First-principles data

With DFT-HSE06, we obtain for orthorhombic CaNb₂O₆ (space group Pbcn) a calculated lowest direct bandgap of 5.54 eV, a theoretical density of 4.71 g/cm^3 and a decomposition energy ΔEd (compound minus competing phases) of -34 meV/atom. Measurements on it find a density of 4.72 g/cm³.

Calculations on orthorhombic BaGeO₃ (space group P2₁2₁2₁) with DFT-HSE06 yield a calculated lowest direct bandgap of 5.55 eV.

Calculations on SrV2O6 (space group Pnma) with DFT-HSE06 yield a calculated lowest direct bandgap of 4.35 eV.

Calculations on tetragonal Al₂IrO₆ (space group P4₂/mnm) with DFT-HSE06 yield a calculated lowest direct bandgap of 1.12 eV.